Crystal; Symmetry; Functional; Result
monoclinic Pd11Ni2Sb2; C2/m; DFT (r2SCAN); "density 11.22 g/cc; energy relative to competing phases 37 meV per atom; E_coh per atom 4.18 eV/atom; density of states at the Fermi level 0.60 per eV per atom"
Ti2PdAu3In2; P-4m2; DFT (r2SCAN); "density 12.06 g/cc; energy relative to competing phases 69 meV per atom; E_coh per atom 3.99 eV/atom"
monoclinic Bi5Ni2ScY2; P21/m; r2SCAN+rVV10; "density 8.98 g/cc; energy relative to competing phases 59 meV per atom; E_coh per atom 4.16 eV/atom; density of states at the Fermi level 0.15 per eV per atom"
hexagonal PtRh2La3; P63/mmc; DFT (r2SCAN); "density 8.90 g/cc; energy relative to competing phases 7 meV per atom; E_coh per atom 5.68 eV/atom; density of states at the Fermi level 0.69 per eV per atom"
tetragonal La2SrO4; I4/mmm; DFT (r2SCAN); "density 5.53 g/cc; energy relative to competing phases 508 meV per atom; E_coh per atom 5.98 eV/atom"
RbBaNiIrO6; R-3m; r2SCAN+U; "density 6.84 g/cc; energy relative to competing phases 20 meV per atom"
tetragonal InLiPo2; P-4m2; r2SCAN+rVV10; "density 6.36 g/cc; E_coh per atom 2.81 eV/atom"
triclinic CrLi2Si4O10; P-1; r2SCAN+U+rVV10; "density 2.62 g/cc; energy relative to competing phases 61 meV per atom"
monoclinic ZnZrO3 (zinc zirconate); P21; DFT (r2SCAN); "density 5.79 g/cc; energy relative to competing phases 45 meV per atom; E_coh per atom 5.99 eV/atom"
orthorhombic Ni3CoSi2; Pmn21; DFT (r2SCAN); "density 7.63 g/cc; energy relative to competing phases 6 meV per atom; E_coh per atom 5.14 eV/atom; density of states at the Fermi level 0.34 per eV per atom"
monoclinic NiW2Ti; P21/m; DFT (r2SCAN); "density 13.51 g/cc; energy relative to competing phases 17 meV per atom; E_coh per atom 6.52 eV/atom; density of states at the Fermi level 0.47 per eV per atom"
orthorhombic Al2SeF4; Cmcm; r2SCAN+rVV10; "density 3.17 g/cc; energy relative to competing phases 92 meV per atom; E_coh per atom 5.09 eV/atom"